{"formula": "bare Mo(110)", "case": "band of the C-C stretch of CH3 bonded to C (mixed with the bend of CH bonded to two C and two Mo; C-C stretch of C bonded to three C and Mo; one mode per cell) at the reacting site after the step Pt(MeCp)Me3 → Pt(MeCp)Me2* + Me*, 1.1 nm² cell", "xc": "rev-vdW-DF2", "remark": "such values missed their lab check in r2SCAN+rVV10; other bonds also changed, which the equation doesn't show; the product may have lower forms", "harmonic wavenumber [cm-1]": 1278}
{"formula": "uncovered (111) face of copper", "case": "C atom (bonded to 2 H, N and C) of intact adsorbed HNEtMe, adsorbate coverage of 1.14 per nm²", "xc": "r2SCAN ΔSCF on r2SCAN+rVV10 geometries", "remark": "not checked against measurements; the hole is probably overscreened in this small cell", "core-level C 1s binding-energy shift (relative to C bonded to 2 H, N and C in gaseous HNEtMe, after adding the adsorbate-free surface's work function) [eV]": -0.52, "final-state (screening) part of the C 1s shift (relative to C bonded to 2 H, N and C in gaseous HNEtMe, after adding the adsorbate-free surface's work function) [eV]": -2.18}
{"formula": "InP", "sg": "#216", "case": "ordered alloy with C substituting for 1 of 8 P atoms, F-43m In₈P₇C cell, zero net charge, (111)[11-2] shear deformation with all other strains free to relax", "xc": "r2SCAN", "strain normal to the plane (at 38.5% shear strain) [%]": -2.1}
{"formula": "surface step Zr(CH₃)F₃* → ZrF₃* + CH₃* on Al-terminated ZrAl₃(110) with the D0₂₃ structure", "xc": "harmonic transition-state theory on optB88-vdW//rev-vdW-DF2", "remark": "the same calculation in rev-vdW-DF2 missed its lab check on barriers", "log10 of the forward rate constant in s⁻¹ (200 °C)": 3.1, "log10 of the forward rate constant in s⁻¹ (300 °C)": 5.0, "log10 of the forward rate constant in s⁻¹ (400 °C)": 6.3, "log10 of the backward rate constant in s⁻¹ (300 °C, per site at unit coverages)": 8.5}
{"formula": "non-crystalline In–Ga–Zn oxide with [In]:[Ga]:[Zn] = 2:1:2", "case": "Zn atom (bonded to 5 O; 2.83 Å from the defect) at interstitial H (charge -1; as a hydroxyl; nearest metals In at 2.6 Å, In at 2.6 Å, Zn at 2.8 Å, In at 2.9 Å and Zn at 3.1 Å)", "xc": "LAK on r2SCAN geometries", "remark": "such values missed their lab check; a learned potential made the glass; it may ionize in a larger cell; metals trap two of the electrons, and in HSE06 such forms are almost never as stable as charge +1", "quadrupole coupling C_Q of ⁶⁷Zn [MHz]": 13.9}
{"formula": "zinc blende AlN with Mg on 12.5% of the cation sites and Ge on 12.5% of the cation sites", "case": "stress-free, one quasi-random Al36Mg6Ge6N48 cell", "xc": "r2SCAN+rVV10", "remark": "not checked against measurements", "lattice constant a [Å]": 4.410}
{"formula": "OH-terminated α-cristobalite SiO₂(101) with 4.9 OH nm⁻² as single silanols", "case": "reaction O-GaMe2* + tBuOH → O-GaMe(OtBu)* + CH4 (co-reactant's ligand exchange; following O-H* + GaMe3 → O-GaMe2* + CH4; the grafted Ga is bonded to one O and one OH of the surface), 1.63 nm² supercell", "xc": "r2SCAN+rVV10", "remark": "charges from the smooth valence density", "Bader charge of the reacting Ga atom at the transition state [e]": 1.61, "Bader charge of the reacting C atom at the transition state [e]": -0.59}
{"formula": "W-doped rutile GeO₂ (P42/mnm) with 4.17% of the Ge sites substituted (1.5×10²¹ cm⁻³)", "case": "neutral dopant array, unrelaxed cell (undoped r2SCAN lattice), site symmetry mmm, SOC off", "xc": "HSE06 on r2SCAN geometries", "remark": "not checked against measurements; another form is close in energy, and other methods may prefer it", "calculated mean energy of the second-lowest majority-spin W d level in the gap (above the valence band edge) [eV]": 3.02, "calculated bottom of the second-lowest majority-spin W d level in the gap (above the valence band edge) [eV]": 2.99, "calculated top of the second-lowest majority-spin W d level in the gap (above the valence band edge) [eV]": 3.06, "filling of the second-lowest majority-spin W d level in the gap [%]": 100, "share on W of the second-lowest majority-spin W d level in the gap [%]": 70}
{"formula": "rocksalt-structured GaN with 16.7% of its cation sites taken by Mg and 8.33% by Ta", "case": "σ = 0, single SQS configuration, Ga₃₆Mg₈Ta₄N₄₈", "xc": "r2SCAN+rVV10", "volume per cation site [Å³]": 19.30}
{"formula": "amorphous HfO2 on amorphous InGa3Zn2O8", "case": "added Ti atom (bonded to 6 O at 1.79 to 2.22 Å; 2.4 Å into the amorphous InGa3Zn2O8 from the interface) at Ti on Ga's site with added H (charge +2; 2.7 Å into the amorphous InGa3Zn2O8 from the interface) in a stack", "xc": "PBEsol ΔSCF on HSE06 geometries", "remark": "atoms' shifts narrowly missed their lab check; one small model of the interface; includes a wider rearrangement of the stack; a final state kept from drawing electrons into an empty level", "core-level Ti 2p3/2 binding energy (from the valence band maximum of amorphous InGa3Zn2O8, calibrated to one measured line) [eV]": 456.33}
{"formula": "amorphous InGaZnO4 with 6.9 OH per nm²", "case": "surface O atom (bonded to 2 Zn, and to Zr of the adsorbate; 0.3 Å below the adsorbate-free surface's top heavy atom) beside the adsorbed product of the step O-H* + O-ZrCl3* → (O)2ZrCl2* + HCl (earlier: ZrCl4 binds at O-H and loses Cl as HCl), coverage 0.86 per nm²", "xc": "r2SCAN on r2SCAN+rVV10 geometries", "remark": "one small patch, and a learned potential made the glass; the surface is metastable, as it has a lower form; the product may have lower forms", "Bader charge of O (ground state) [e]": -1.25, "Bader charge of O (with the core hole, counting its charge) [e]": -0.77}
{"formula": "non-crystalline In–Ga–Zn oxide with [In]:[Ga]:[Zn] = 4:1:1", "case": "In atom (bonded to 5 O; to 6 O without the defect; 2.67 Å from the defect) at interstitial H (charge -1; as a hydroxyl; nearest metals In at 2.6 Å, In at 2.7 Å, In at 2.7 Å, In at 2.7 Å and In at 2.7 Å)", "xc": "r2SCAN", "remark": "not checked against measurements; a learned potential made the glass; the structure isn't a minimum in HSE06; it may ionize in a larger cell; metals trap two of the electrons, and in HSE06 such forms are almost never as stable as charge +1; without the cell's charged background, about 0.2 eV higher per unit of positive charge; with the core hole its sign may differ", "initial-state In 1s binding-energy shift (relative to its element's mean in the defect-free film) [eV]": 0.34, "initial-state In 1s binding-energy shift (relative to the same atom without the defect) [eV]": 0.47}
{"formula": "non-crystalline In–Ga–Zn oxide with [In]:[Ga]:[Zn] = 2:1:1", "case": "In atom (bonded to 5 O; 3.17 Å from the defect) at an O vacancy holding one H (charge -1; as H on metal; the missing O was bonded to 3 In and 1 Zn; nearest metals Zn at 1.7 Å, In at 1.9 Å, In at 2.0 Å, In at 2.4 Å and Ga at 3.7 Å)", "xc": "r2SCAN", "remark": "not checked against measurements; a learned potential made the glass; it may ionize in a larger cell; metals trap two of the electrons, and in HSE06 such forms are almost never as stable as charge +1; without the cell's charged background, about 0.2 eV higher per unit of positive charge; with the core hole its sign may differ", "initial-state In 1s binding-energy shift (relative to its element's mean in the defect-free film) [eV]": 0.48, "initial-state In 1s binding-energy shift (relative to the same atom without the defect) [eV]": -0.09}
{"formula": "non-crystalline In–Ga–Zn oxide with [In]:[Ga]:[Zn] = 1:2:1", "case": "Zn atom (bonded to 4 O at 1.93 to 1.97 Å), sample 6, generated by quenching, no defect introduced", "xc": "r2SCAN", "remark": "such values missed their lab check; a learned potential made the glass", "quadrupole coupling C_Q of ⁶⁷Zn [MHz]": 13.2, "field-gradient asymmetry η": 0.56}
{"formula": "amorphous In-Zn oxide (In:Zn = 5:1)", "case": "In atom (bonded to 6 O at 2.06 to 2.63 Å), defect-free, quenched sample 3", "xc": "r2SCAN", "remark": "such values missed their lab check, which had only other elements; a learned potential made the glass", "quadrupole coupling C_Q of ¹¹⁵In [MHz]": 238, "field-gradient asymmetry η": 0.86}
{"formula": "Pt(111) with one Pt atom 4.6 Å below the surface replaced by Nb", "xc": "rev-vdW-DF2", "height of Nb above the clean surface's top atoms [Å]": -4.54, "displacement of Nb from the lattice site [Å]": 0.03, "distance from Nb to the nearest Pt [Å]": 2.74, "Bader charge of Nb [e]": 1.64, "largest displacement of a host atom [Å]": 0.04}
{"formula": "wurtzite ZnO", "sg": "#186", "case": "substitutional rhenium impurity at the zinc site (Re_Zn), charge +2, spin 3/2, about Cs symmetry, nucleus: O with 3 Zn at 2.03 to 2.07 Å and 1 Re at 2.04 Å, 2.04 Å from the atom with the most spin", "xc": "r2SCAN on HSE06 geometries", "remark": "in a test radical the isotropic part was over 25% off the all-electron value", "isotropic ¹⁷O hyperfine coupling a [MHz]": -7.30, "axial ¹⁷O hyperfine coupling b (A∥ = a + 2b) [MHz]": 3.10}
{"formula": "wurtzite Al₀.₇₅Sc₀.₂₅N co-doped with Zn (8.33% of cation sites) and Zr (8.33% of cation sites)", "case": "unstressed, one Al₂₈Sc₁₂Zr₄Zn₄N₄₈ SQS, uniform polarity inversion across the flat-layer hexagonal state", "xc": "r2SCAN+rVV10", "volume per cation site (at the transition state) [Å³]": 22.44, "c/a ratio (at the transition state)": 1.277, "calculated band gap (at the transition state) [eV]": 1.62}
{"formula": "amorphous In2O3", "case": "O atom (bonded to 3 In; 2.78 Å from the defect) at interstitial H (charge -1; as a hydroxyl; nearest metals In at 2.6 Å, In at 2.7 Å, In at 2.7 Å, In at 2.9 Å and In at 2.9 Å)", "xc": "HSE06 on r2SCAN geometries", "remark": "such values missed their lab check; a learned potential made the glass; metals trap two of the electrons, and in HSE06 such forms are almost never as stable as charge +1; includes a lasting rearrangement of the glass", "quadrupole coupling C_Q of ¹⁷O [MHz]": 2.50}
{"formula": "zinc blende GaAs", "case": "gallium–nitrogen complex (Ga_As–N_As), charge +1, spin 1/2, about C1 symmetry, nucleus: Ga with 3 Ga at 2.46 to 2.56 Å, part of the defect and with the most spin", "xc": "HSE06", "net spin on the atom (in its Voronoi cell) [electrons]": 0.257, "net s spin on the atom (in its PAW sphere) [electrons]": -0.002, "net p spin on the atom (in its PAW sphere) [electrons]": 0.213, "net d spin on the atom (in its PAW sphere) [electrons]": 0.011}
{"formula": "Ga on As's site near the interface of Al2O3 on In0.5Ga0.5As(110)", "case": "3.1 Å into the In0.5Ga0.5As from interface 1, the upper (110) face of In0.5Ga0.5As against Al2O3, at a site bonded to 2 Ga + 2 In", "xc": "HSE06", "remark": "one site in one model; this method missed its lab check", "effective correlation energy U (charge +1) [eV]": -0.16, "effective correlation energy U (charge 0) [eV]": 0.99, "effective correlation energy U (charge -1) [eV]": -0.15}
{"formula": "CH₃CH₂O on CH₂CHCH₂/Ru(0001) at a precoverage of 2.9 CH₂CHCH₂/nm²", "case": "surface cell area 1.02 nm²", "xc": "rev-vdW-DF2", "shortest bond from adsorbate O to surface Ru [Å]": 2.19, "longest C-H bond length within the adsorbate [Å]": 1.11, "C-C bond length within the adsorbate [Å]": 1.51, "C-O bond length within the adsorbate [Å]": 1.43}
{"formula": "HCl adsorbed on (110)-oriented, Al/Ir-terminated IrAl after prior adsorption of 7.8 Cl atoms per nm²", "case": "surface cell area 1.02 nm²", "xc": "optB88-vdW//rev-vdW-DF2", "remark": "the same calculation in rev-vdW-DF2 missed its lab check on clean surfaces", "adsorption energy (negative if bound) [eV]": -0.20, "change in adsorption energy from the clean surface (positive if weaker) [eV]": 0.10}
{"formula": "wurtzite GaN", "sg": "#186", "case": "iron–zinc complex (Fe_Ga–Zn_Ga), charge 0, spin 2, about C1 symmetry, nucleus: Ga with 4 N at 1.94 to 1.96 Å, 3.2 Å from the atom with the most spin", "xc": "PBEsol on HSE06 geometries", "quadrupole coupling eQVzz/h of ⁶⁹Ga [MHz]": 8.09, "net spin on the atom (in its Voronoi cell) [electrons]": 0.019}